Calculated properties

## Co(0001) with no preadsorbed species, band of the antisymmetric Mo-F stretch of F bonded to two Co and Mo (mixed with the symmetric Co-F stretch of F bonded to two Co and Mo; one mode per cell) at the reacting site after the step MoF6 → MoF5* + F*, 0.8 nm² cell
r²SCAN+rVV10 results
remark: such values missed their lab check in r2SCAN+rVV10; the product may have lower forms
ω<sub>harm</sub>: 327 cm^-1

## p(2×2)-O on Ru(0001) at a quarter monolayer in hcp hollows, band of the C-C stretch of CH bonded to two C and Pt (mixed with the bend of CH bonded to two C and Pt; the 2nd highest in wavenumber of 3 such; 2 modes per cell) at the reacting site after the step Pt(MeCp)Me3 → Pt(MeCp)Me2* + Me*, 1.0 nm² cell
DFT (PBEsol) results
remark: such values missed their lab check in r2SCAN+rVV10; the product may have lower forms
intensity-weighted mean harmonic frequency: 1334 cm^-1

## surface-hydroxylated α-Al<sub>2</sub>O<sub>3</sub>(0001) with bridge-bonded OH at an areal density of 15.3 nm⁻², band of the antisymmetric deformation of CH3 bonded to Al (10 modes per cell) at the reacting site after the step O-SiMe3* + Al2Me6 → O-Al2Me5* + SiMe4 (earlier: SiMe3(NMe2) binds at O-H and loses NMe2 as HNMe2), 1.4 nm² cell
rev-vdW-DF2 results
remark: such values missed their lab check in r2SCAN+rVV10; the product may have lower forms
intensity-weighted mean harmonic frequency: 1415 cm^-1

## α-cristobalite SiO<sub>2</sub>(101) with a single-silanol density of 4.9 nm⁻², band of the Si-O stretch of OH bonded to Hf and Si (mixed with the torsion of OH bonded to Si; 2 modes per cell) at the reacting site before the step Hf-O-H* + SiH3(NiPr2) → Hf-O-SiH3* + HNiPr2 (earlier: HfCl4 binds at O-H and loses Cl as HCl, then H2O replaces the grafted group's Cl with OH, releasing HCl (three times)), 1.6 nm² cell
DFT (PBEsol) results
remark: such values missed their lab check in r2SCAN+rVV10
intensity-weighted mean harmonic frequency: 846 cm^-1

## amorphous InGaZnO<sub>4</sub> slab bearing 6.9 OH per square nanometer of surface, band of the bend of OH bonded to two Zn (mixed with the bend of OH bonded to Ga; the higher in wavenumber of 2 such; one mode per cell) at the reacting site before the step O-H* + O-SiH2(NEt2)* → (O)2SiH2* + HNEt2 (earlier: SiH2(NEt2)2 binds at O-H and loses NEt2 as HNEt2), 1.2 nm² cell
DFT (PBEsol) results
remark: such values missed their lab check in r2SCAN+rVV10; one small patch, and a learned potential made the glass
ω<sub>harm</sub>: 930 cm^-1

## cubic O<sub>3</sub>Y<sub>2</sub>, Al<sub>Y</sub>–Hf<sub>Y</sub> complex, charge +1, C1 symmetry, local vibrational mode: the highest of 2 found about its light atoms, mainly a stretch of O-Al
HSE06 at r²SCAN's lattice results
remark: its lab check passed, but had no case like this; the structure may be metastable in r2SCAN
harmonic vibrational wavenumber: 674 cm^-1

## AlN(10-10) with 1 ML NH<sub>2</sub> atop surface Al and 1 ML H atop surface N (one per site), band of the bend of NH bonded to Al and Hf (mixed with the bend of NH bonded to three Al; the higher in wavenumber of 2 such; one mode per cell) at the reacting site before the step N-H* + N-Hf(NH2)3* → (N)2Hf(NH2)2* + NH3 (earlier: HfCl4 binds at N-H and loses Cl as HCl, then NH3 replaces the grafted group's Cl with NH2, releasing HCl (three times)), 0.9 nm² cell
rev-vdW-DF2 results
ω<sub>harm</sub>: 894 cm^-1

## otherwise H-passivated (110) surface of Si, gain peak (mostly the Si-H stretch of SiH bonded to three Si) in the infrared difference spectrum (after less before, reacting groups only, field normal to the surface, 20 cm-1 line width) of the step SnH4(g) → SnH3* + H* (at two bonded surface atoms (bare Si and bare Si)), 1.3 nm² cell
r²SCAN+rVV10 results
remark: the product may have lower forms
ω<sub>harm</sub>: 2162 cm^-1

## zinc-blende GaP (F-43m), Si on Ga's site next to Si on Ga's site, charge +1, C2v symmetry, local vibrational mode: the 4th highest of 6, shared by the defect's Si and Si
r2SCAN meta-GGA results
remark: a nearby empty level may soften the modes too much
harmonic vibrational wavenumber: 438 cm^-1
ω<sub>harm</sub> (both defect Si atoms as ³⁰Si instead of ²⁸Si): 431 cm^-1

## OZn, N<sub>O</sub>–Si<sub>Zn</sub> complex, charge +1, Cs symmetry, local vibrational mode: the highest of 10, shared by the defect's N and Si
r2SCAN meta-GGA results
remark: its lab check passed, but had no case like this
harmonic vibrational wavenumber: 925 cm^-1
harmonic vibrational frequency with silicon-30 substituted for the defect's silicon-28 atom: 915 cm^-1
ν̃_harm (¹⁴N → ¹⁵N at the defect's N): 904 cm^-1

## (0001)-oriented β-Si<sub>3</sub>N<sub>4</sub> with 6.0 NH<sub>2</sub> and 6.0 NH surface species per nm², band of the bend of NH bonded to two Si (the lower in wavenumber of 2 such; 3 modes per cell) at the reacting site before the step N-H* + HfI4 → N-HfI3* + HI, 1.5 nm² cell
r²SCAN+rVV10 results
remark: such values missed their lab check in r2SCAN+rVV10
intensity-weighted mean harmonic frequency: 779 cm^-1

## (-111) facet of monoclinic HfO<sub>2</sub> hydroxylated to 2.3 terminal and 2.3 bridging OH sites per nm², gain peak (mostly the O-H stretch of hydrogen-bonded OH bonded to two Hf; the 2nd highest in wavenumber of 3 such) in the infrared difference spectrum (after less before, reacting groups only, field normal to the surface, 20 cm-1 line width) of the step O-H* + TiCl4 → O-TiCl3* + HCl, 1.3 nm² cell
r²SCAN+rVV10 results
remark: such values missed their lab check in r2SCAN+rVV10; the product may have lower forms
ω<sub>harm</sub>: 3253 cm^-1

## bare W(110), band of the umbrella of CH3 bonded to Si and W (mixed with the antisymmetric deformation of CH3 bonded to Si and W; 2 modes per cell) at the reacting site after the step SiMe3(NMe2) → SiMe3* + NMe2*, 1.1 nm² cell
rev-vdW-DF2 results
remark: such values missed their lab check in r2SCAN+rVV10; the product may have lower forms
intensity-weighted mean harmonic frequency: 1302 cm^-1

## wurtzite GaN (P63mc), Mg on Ga's site next to Mn on Ga's site, charge -1, Cs symmetry, local vibrational mode: the highest of 4, mainly a stretch of N-Mg, in a phonon gap
r2SCAN meta-GGA results
remark: its lab check passed, but had no case like this
harmonic vibrational wavenumber: 497 cm^-1
ω<sub>harm</sub> (²⁶Mg substituted for ²⁴Mg at the defect Mg): 495 cm^-1

## Si0.5Ge0.5(100), with OH on each dimer's Si and H on its Ge, on alternate sides of the row, band of the Ge-H stretch of GeH bonded to Ge and two Si (one mode per cell) at the reacting site after the step O-H* + Hf(NMe2)4 → O-Hf(NMe2)3* + HNMe2, 1.2 nm² cell
DFT (PBEsol) results
remark: one random arrangement of the alloy; the product may have lower forms
ω<sub>harm</sub>: 1951 cm^-1

## MgO, N<sub>O</sub>–H<sub>i</sub> complex, charge +1, Cs but nearly C3v symmetry, local vibrational mode: the highest of 3, mainly a stretch of N-H
RPBE at r²SCAN's lattice results
harmonic vibrational wavenumber: 3259 cm^-1

## OH-functionalized 4H-SiC(0001) with one group per top-layer Si atom, band of the Si-O stretch of OH bonded to Si (the higher in wavenumber of 2 such; one mode per cell) at the reacting site before the step O-H* + MoO2Cl2 → O-MoO2Cl* + HCl, 1.0 nm² cell
DFT (PBEsol) results
remark: an idealized termination
ω<sub>harm</sub>: 899 cm^-1

## Rh(111) with no preadsorbed species, band of the skeletal bend at B bonded to two F and two Rh (mixed with the symmetric B-F stretch of F bonded to B; the higher in wavenumber of 2 such; one mode per cell) at the reacting site before the step F* + BF2* → BF3 (earlier: BF3 dissociates at its bond to F), 1.0 nm² cell
r²SCAN+rVV10 results
remark: such values missed their lab check in r2SCAN+rVV10
ω<sub>harm</sub>: 550 cm^-1

## hydroxylated monoclinic ZrO<sub>2</sub>(-111) slab carrying 4.5 bridging OH groups per square nanometer, band of the bend of OH bonded to two Zr (the higher in wavenumber of 2 such; one mode per cell) at the reacting site before the step O-HfCl3* + H2O → O-HfCl2(OH)* + HCl (earlier: HfCl4 binds at O-H and loses Cl as HCl), 1.3 nm² cell
DFT (PBEsol) results
remark: such values missed their lab check in r2SCAN+rVV10
ω<sub>harm</sub>: 808 cm^-1

## otherwise H-covered Ge(110), band of the rock of BH2 bonded to two Ge (mixed with the twist of BH2 bonded to two Ge; one mode per cell) at the reacting site after the step B2H6(g) → BH3* + BH3(g) (at two bonded surface atoms (bare Ge and bare Ge)), 1.4 nm² cell
DFT (PBEsol) results
remark: the product may have lower forms
ω<sub>harm</sub>: 577 cm^-1

## zinc-blende CdTe (F-43m), P on Te's site next to interstitial H, charge 0, C3v symmetry, local vibrational mode: the highest of 4, mainly a stretch of P-H
r2SCAN meta-GGA results
remark: the structure may be metastable in r2SCAN
harmonic vibrational wavenumber: 2286 cm^-1
harmonic frequency calculated in the 64-atom host supercell with one k-point: 2294 cm^-1
harmonic frequency with the defect's H replaced by D: 1641 cm^-1

## Mo(110) with no preadsorbed species, band of the S-C stretch of CH2 bonded to C and S (one mode per cell) at the reacting site after the step EtSH → SEt* + H* (EtSH dissociates at a bond to H), 1.1 nm² cell
DFT (PBEsol) results
remark: such values missed their lab check in r2SCAN+rVV10; the product may have lower forms
ω<sub>harm</sub>: 609 cm^-1

## Cu(110) with no preadsorbed species, band of the antisymmetric deformation of CH3 bonded to N (4 modes per cell) at the reacting site after the step SiMe3(NMe2) → SiMe3* + NMe2*, 1.1 nm² cell
DFT (PBEsol) results
remark: such values missed their lab check in r2SCAN+rVV10; the product may have lower forms
intensity-weighted mean harmonic frequency: 1418 cm^-1

## zinc-blende BN, V<sub>N</sub>–H<sub>i</sub> complex, charge +1, nearly C3v symmetry, local vibrational mode: the only one, mainly a stretch of B-H
PBEsol at r²SCAN's lattice results
harmonic vibrational wavenumber: 2072 cm^-1

## bixbyite In<sub>2</sub>O<sub>3</sub>, Mo<sub>In</sub>–N<sub>O</sub> complex, charge +1, C1 symmetry, local vibrational mode: the 2nd highest of 2, in a phonon gap
r2SCAN meta-GGA results
remark: its lab check passed, but had no case like this; may lie within the host's longitudinal optical band
harmonic vibrational wavenumber: 273 cm^-1
ν̃_harm (¹⁴N → ¹⁵N at the defect's N): 271 cm^-1

## cubic AsB, Si<sub>As</sub>–H<sub>i</sub> complex, charge 0, Cs symmetry, local vibrational mode: the 2nd highest of 9
HSE06 at r²SCAN's lattice results
harmonic frequency calculated in the 64-atom host supercell with one k-point: 1094 cm^-1